DFT results

Hf-Al-Si-O glass (cation ratio Hf:Al:Si = 53:27:20) by r2SCAN+rVV10 (remark: a learned potential made the glass) -> harmonic heat capacity (500 K) 0.444 J/(g K), harmonic heat capacity (600 K) 0.464 J/(g K)
Ga-Si-W-In-O glass (cation ratio Ga:Si:W:In = 42:30:20:8) by r2SCAN+rVV10 (remark: a learned potential made the glass; the cells have voids) -> harmonic heat capacity (100 K) 0.191 J/(g K), harmonic heat capacity (150 K) 0.278 J/(g K), harmonic heat capacity (200 K) 0.346 J/(g K), harmonic heat capacity (250 K) 0.400 J/(g K), harmonic heat capacity (300 K) 0.443 J/(g K), harmonic heat capacity (400 K) 0.504 J/(g K)
amorphous Hf57Ti23Mg20 oxide by r2SCAN+rVV10 (remark: a learned potential made the glass) -> harmonic heat capacity (500 K) 0.423 J/(g K), harmonic heat capacity (600 K) 0.438 J/(g K)
germanium-antimony-selenium glass (40 at.% Ge, 29 at.% Sb and 31 at.% Se) by r2SCAN+rVV10 (remark: a learned potential made the glass) -> harmonic heat capacity (100 K) 0.202 J/(g K), harmonic heat capacity (150 K) 0.238 J/(g K), harmonic heat capacity (200 K) 0.255 J/(g K), harmonic heat capacity (250 K) 0.264 J/(g K), harmonic heat capacity (300 K) 0.269 J/(g K), harmonic heat capacity (400 K) 0.274 J/(g K)
(Ti₀.₆₁Si₀.₃₉)O₂ glass by r2SCAN+rVV10 (remark: a learned potential made the glass) -> harmonic heat capacity (500 K) 0.867 J/(g K), harmonic heat capacity (600 K) 0.911 J/(g K)
Al₂₆.₉La₁₇.₉O₃₀.₉N₂₄.₃ glass by r2SCAN+rVV10 (remark: a learned potential made the glass) -> harmonic heat capacity (100 K) 0.178 J/(g K), harmonic heat capacity (150 K) 0.269 J/(g K), harmonic heat capacity (200 K) 0.343 J/(g K), harmonic heat capacity (250 K) 0.401 J/(g K), harmonic heat capacity (300 K) 0.445 J/(g K), harmonic heat capacity (400 K) 0.503 J/(g K)
Ta-Si-O glass (cation ratio Ta:Si = 62:38) by r2SCAN+rVV10 (remark: a learned potential made the glass) -> harmonic heat capacity (100 K) 0.146 J/(g K), harmonic heat capacity (150 K) 0.217 J/(g K), harmonic heat capacity (200 K) 0.274 J/(g K), harmonic heat capacity (250 K) 0.318 J/(g K), harmonic heat capacity (300 K) 0.354 J/(g K), harmonic heat capacity (400 K) 0.404 J/(g K)
amorphous Fe79B12Si9 by DFT-r2SCAN (remark: a learned potential made the glass) -> harmonic heat capacity (100 K) 0.236 J/(g K), harmonic heat capacity (150 K) 0.338 J/(g K), harmonic heat capacity (200 K) 0.397 J/(g K), harmonic heat capacity (250 K) 0.433 J/(g K), harmonic heat capacity (300 K) 0.455 J/(g K), harmonic heat capacity (400 K) 0.481 J/(g K)
Al₃₄.₆Ba₅.₅Sr₅.₅O₃₇.₆N₁₆.₉ glass by r2SCAN+rVV10 (remark: a learned potential made the glass) -> harmonic heat capacity (500 K) 0.710 J/(g K), harmonic heat capacity (600 K) 0.743 J/(g K)
Co₃Y glass by DFT-r2SCAN (remark: a learned potential made the glass) -> harmonic heat capacity (500 K) 0.367 J/(g K), harmonic heat capacity (600 K) 0.370 J/(g K)
Si₀.₄₄₁N₀.₅₅₉:H glass (32 at.% H, 2.522 g/cc) by r2SCAN+rVV10 (remark: a learned potential made the glass) -> harmonic heat capacity (500 K) 1.19 J/(g K), harmonic heat capacity (600 K) 1.29 J/(g K)
(Hf₀.₄₇Si₀.₃₁Zr₀.₂₂)O₂ glass by r2SCAN+rVV10 (remark: a learned potential made the glass) -> harmonic heat capacity (100 K) 0.145 J/(g K), harmonic heat capacity (150 K) 0.221 J/(g K), harmonic heat capacity (200 K) 0.281 J/(g K), harmonic heat capacity (250 K) 0.328 J/(g K), harmonic heat capacity (300 K) 0.364 J/(g K), harmonic heat capacity (400 K) 0.414 J/(g K)
nickel-nitrogen glass (85 at.% Ni and 15 at.% N) by DFT-r2SCAN (remark: a learned potential made the glass; some cells are partly ordered) -> harmonic heat capacity (500 K) 0.456 J/(g K), harmonic heat capacity (600 K) 0.464 J/(g K)
silver-germanium-tellurium-selenium glass (17 at.% Ag, 47 at.% Ge, 31 at.% Te and 5 at.% Se) by r2SCAN+rVV10 (remark: a learned potential made the glass) -> harmonic heat capacity (500 K) 0.257 J/(g K), harmonic heat capacity (600 K) 0.258 J/(g K)
Al₃₀.₂Hf₇.₈Si₅.₂O₂₈.₄N₂₈.₄ glass by r2SCAN+rVV10 (remark: a learned potential made the glass) -> harmonic heat capacity (100 K) 0.152 J/(g K), harmonic heat capacity (150 K) 0.261 J/(g K), harmonic heat capacity (200 K) 0.360 J/(g K), harmonic heat capacity (250 K) 0.441 J/(g K), harmonic heat capacity (300 K) 0.506 J/(g K), harmonic heat capacity (400 K) 0.596 J/(g K)
amorphous Al79Sr21 oxide by r2SCAN+rVV10 (remark: a learned potential made the glass) -> harmonic heat capacity (100 K) 0.236 J/(g K), harmonic heat capacity (150 K) 0.372 J/(g K), harmonic heat capacity (200 K) 0.486 J/(g K), harmonic heat capacity (250 K) 0.579 J/(g K), harmonic heat capacity (300 K) 0.653 J/(g K), harmonic heat capacity (400 K) 0.754 J/(g K)
Si-B-O glass (cation ratio Si:B = 75:25) by r2SCAN+rVV10 (remark: a learned potential made the glass; the cells have voids) -> harmonic heat capacity (100 K) 0.276 J/(g K), harmonic heat capacity (150 K) 0.425 J/(g K), harmonic heat capacity (200 K) 0.553 J/(g K), harmonic heat capacity (250 K) 0.664 J/(g K), harmonic heat capacity (300 K) 0.759 J/(g K), harmonic heat capacity (400 K) 0.909 J/(g K)
antimony-selenium glass (41 at.% Sb and 59 at.% Se) by r2SCAN+rVV10 (remark: a learned potential made the glass) -> harmonic heat capacity (100 K) 0.200 J/(g K), harmonic heat capacity (150 K) 0.228 J/(g K), harmonic heat capacity (200 K) 0.240 J/(g K), harmonic heat capacity (250 K) 0.246 J/(g K), harmonic heat capacity (300 K) 0.250 J/(g K), harmonic heat capacity (400 K) 0.254 J/(g K)
IGZO glass (Zn:In:Ga = 62:24:14) by r2SCAN+rVV10 (remark: a learned potential made the glass) -> harmonic heat capacity (500 K) 0.515 J/(g K), harmonic heat capacity (600 K) 0.528 J/(g K)
iron-boron-phosphorus glass (74 at.% Fe, 20 at.% B and 6 at.% P) by DFT-r2SCAN (remark: a learned potential made the glass) -> harmonic heat capacity (100 K) 0.231 J/(g K), harmonic heat capacity (150 K) 0.335 J/(g K), harmonic heat capacity (200 K) 0.400 J/(g K), harmonic heat capacity (250 K) 0.441 J/(g K), harmonic heat capacity (300 K) 0.468 J/(g K), harmonic heat capacity (400 K) 0.500 J/(g K)
C:H glass (42 at.% H, 2.461 g/cc) by r2SCAN+rVV10 (remark: a learned potential made the glass; the glass is under strong stress) -> harmonic heat capacity (100 K) 0.106 J/(g K), harmonic heat capacity (150 K) 0.250 J/(g K), harmonic heat capacity (200 K) 0.422 J/(g K), harmonic heat capacity (250 K) 0.613 J/(g K), harmonic heat capacity (300 K) 0.814 J/(g K), harmonic heat capacity (400 K) 1.21 J/(g K)
Nb-Ti-Ba-Si-O glass (cation ratio Nb:Ti:Ba:Si = 59:18:13:10) by r2SCAN+rVV10 (remark: a learned potential made the glass) -> harmonic heat capacity (500 K) 0.583 J/(g K), harmonic heat capacity (600 K) 0.605 J/(g K)
germanium-silicon-tellurium-selenium glass (12 at.% Ge, 21 at.% Si, 38 at.% Te and 29 at.% Se) by r2SCAN+rVV10 (remark: a learned potential made the glass) -> harmonic heat capacity (100 K) 0.191 J/(g K), harmonic heat capacity (150 K) 0.227 J/(g K), harmonic heat capacity (200 K) 0.248 J/(g K), harmonic heat capacity (250 K) 0.260 J/(g K), harmonic heat capacity (300 K) 0.268 J/(g K), harmonic heat capacity (400 K) 0.277 J/(g K)
Si₁₅.₂Al₁₁.₈Hf₁₁O₄₅.₉N₁₆.₁ glass by r2SCAN+rVV10 (remark: a learned potential made the glass) -> harmonic heat capacity (500 K) 0.561 J/(g K), harmonic heat capacity (600 K) 0.591 J/(g K)